When an ordered monolayer of the amine C10H6F17N (R-NH2 → RNH2*, R = 1H,1H,2H,2H-perfluorodecyl) on pristine W(110) (3.54 molecules per nm², 1 per cell) is calculated with optB88-vdW on rev-vdW-DF2 geometries (remark: not checked against measurements; noisy by about 0.05 eV), the work function of the bare surface is 5.05 eV.
We ran optB88-vdW on rev-vdW-DF2 geometries on an ordered monolayer of the sulfonic acid C10H5F17O3S (R-SO3H → RSO3* + ½ H2, R = 1H,1H,2H,2H-perfluorodecyl) on pristine Cu(111) (2.6 molecules per nm², 1 per cell) (remark: not checked against measurements; noisy by about 0.05 eV) and found that its work function of the bare surface is 5.09 eV.
We ran optB88-vdW on rev-vdW-DF2 geometries on an ordered monolayer of the thiol C11H24S (R-SH → RS* + ½ H2, R = undecyl) on pristine Mo(110) (4.09 molecules per nm², 2 per cell) (remark: not checked against measurements; noisy by about 0.05 eV) and found that its work function of the bare surface is 4.86 eV.
We ran rev-vdW-DF2 on an ordered monolayer of the thiol C18H38S (R-SH → RS* + ½ H2, R = octadecyl) on bare Au(111) (3.92 molecules per nm², 2 per cell) (remark: not checked against measurements; without the herringbone reconstruction) and found that its work function of the bare surface is 5.49 eV.
When an ordered monolayer of the phosphonic acid C12H27O3P (R-PO(OH)2 → RPO3* + H2, R = dodecyl) on pristine Co(0001) (4.76 molecules per nm², 1 per cell) is calculated with optB88-vdW on rev-vdW-DF2 geometries (remark: not checked against measurements; noisy by about 0.05 eV), the work function of the bare surface is 5.24 eV.
We ran r2SCAN+rVV10 on rev-vdW-DF2 geometries on an ordered monolayer of the thiol C11H24S (R-SH → RS* + ½ H2, R = undecyl) on pristine Ag(111) (4.63 molecules per nm², 1 per cell) (remark: not checked against measurements) and found that its work function of the bare surface is 4.53 eV.
We ran optB88-vdW on rev-vdW-DF2 geometries on an ordered monolayer of the thiol C11H22S (R-SH → RS* + ½ H2, R = undec-10-enyl) on pristine Ru(0001) (3.97 molecules per nm², 1 per cell) (remark: not checked against measurements; noisy by about 0.05 eV) and found that its work function of the bare surface is 5.32 eV.